Within r²SCAN, Pd8Se2S (C2/m) is found to have an unscreened Drude ħω_p of 3.01 eV, a minimum principal-axis bare plasma energy ħω_p,min of 2.04 eV, a localised surface plasmon Q factor (−ε1/ε2) for 633 nm light of 0.10, a fraction of incident sunlight absorbed by an opaque specimen of 42 %, a T_vis of a 10 nm film of 25 % and a width of the energy range where the principal components of Re ε differ in sign of 0.00 eV.

Zr3CNS (P-3m1) was studied in r²SCAN, where its unscreened Drude ħω_p equals 3.13 eV, its minimum principal-axis bare plasma energy ħω_p,min equals 2.90 eV, its lowest volume plasmon energy Ep equals 20.41 eV, its localised surface plasmon Q factor (−ε1/ε2) for 633 nm light equals 0.54, its fraction of incident sunlight absorbed by an opaque specimen equals 39 % and its T_vis of a 10 nm film equals 32 %.

Within r²SCAN, La4TaN5 (I4) is found to have an unscreened Drude ħω_p of 3.32 eV, a minimum principal-axis bare plasma energy ħω_p,min of 2.98 eV, a lowest volume plasmon energy Ep of 1.58 eV, a width of the transparent window on the high-energy side of the plasmon of 0.00 eV, a fraction of incident sunlight absorbed by an opaque specimen of 66 % and a T_vis of a 10 nm film of 76 %.

IrPt3Ge4 (Pm) was studied in r²SCAN, where its unscreened Drude ħω_p equals 3.50 eV, its minimum principal-axis bare plasma energy ħω_p,min equals 2.93 eV, its lowest volume plasmon energy Ep equals 19.28 eV, its fraction of incident sunlight absorbed by an opaque specimen equals 50 %, its T_vis of a 10 nm film equals 22 % and its width of the energy range where the principal components of Re ε differ in sign equals 0.00 eV.

Pd7InBi2As2 (C2/m) was studied in r²SCAN, where its unscreened Drude ħω_p equals 4.15 eV, its minimum principal-axis bare plasma energy ħω_p,min equals 2.43 eV, its lowest volume plasmon energy Ep equals 13.72 eV, its localised surface plasmon Q factor (−ε1/ε2) for 633 nm light equals 0.62, its fraction of incident sunlight absorbed by an opaque specimen equals 32 % and its T_vis of a 10 nm film equals 22 %.

BaMg2Pd2Ga2 (R-3m) was studied in r²SCAN, where its unscreened Drude ħω_p equals 4.84 eV, its minimum principal-axis bare plasma energy ħω_p,min equals 2.94 eV, its lowest volume plasmon energy Ep equals 11.23 eV, its localised surface plasmon Q factor (−ε1/ε2) for 633 nm light equals 0.90, its fraction of incident sunlight absorbed by an opaque specimen equals 36 % and its T_vis of a 10 nm film equals 49 %.

Ca2CuZn (Amm2) was studied in r²SCAN, where its unscreened Drude ħω_p equals 4.87 eV, its minimum principal-axis bare plasma energy ħω_p,min equals 3.66 eV, its lowest volume plasmon energy Ep equals 10.55 eV, its localised surface plasmon Q factor (−ε1/ε2) for 633 nm light equals 1.1, its fraction of incident sunlight absorbed by an opaque specimen equals 27 % and its T_vis of a 10 nm film equals 44 %.

Within r²SCAN, Zr4BTe4 (C2/m) is found to have an unscreened Drude ħω_p of 2.13 eV, a minimum principal-axis bare plasma energy ħω_p,min of 0.84 eV, a lowest volume plasmon energy Ep of 17.54 eV, a fraction of incident sunlight absorbed by an opaque specimen of 59 %, a T_vis of a 10 nm film of 31 % and a width of the energy range where the principal components of Re ε differ in sign of 0.48 eV.

Within r²SCAN, Ca3Rh2Au (P4/mmm) is found to have an unscreened Drude ħω_p of 4.62 eV, a minimum principal-axis bare plasma energy ħω_p,min of 4.05 eV, a lowest volume plasmon energy Ep of 10.27 eV, a localised surface plasmon Q factor (−ε1/ε2) for 633 nm light of 0.71, a fraction of incident sunlight absorbed by an opaque specimen of 34 % and a T_vis of a 10 nm film of 37 %.

Zr3AuC2 (P63/mmc) was studied in r²SCAN, where its unscreened Drude ħω_p equals 3.54 eV, its minimum principal-axis bare plasma energy ħω_p,min equals 2.59 eV, its lowest volume plasmon energy Ep equals 14.11 eV, its fraction of incident sunlight absorbed by an opaque specimen equals 47 %, its T_vis of a 10 nm film equals 30 % and its width of the energy range where the principal components of Re ε differ in sign equals 0.00 eV.

ScTiIr (P-62m) was studied in r²SCAN, where its unscreened Drude ħω_p equals 2.49 eV, its minimum principal-axis bare plasma energy ħω_p,min equals 2.01 eV, its lowest volume plasmon energy Ep equals 12.20 eV, its fraction of incident sunlight absorbed by an opaque specimen equals 50 %, its T_vis of a 10 nm film equals 28 % and its width of the energy range where the principal components of Re ε differ in sign equals 0.00 eV.

Within r²SCAN, LaNiPdGa (R3m) is found to have an unscreened Drude ħω_p of 5.00 eV, a minimum principal-axis bare plasma energy ħω_p,min of 3.54 eV, a lowest volume plasmon energy Ep of 12.12 eV, a localised surface plasmon Q factor (−ε1/ε2) for 633 nm light of 0.16, a fraction of incident sunlight absorbed by an opaque specimen of 39 % and a T_vis of a 10 nm film of 30 %.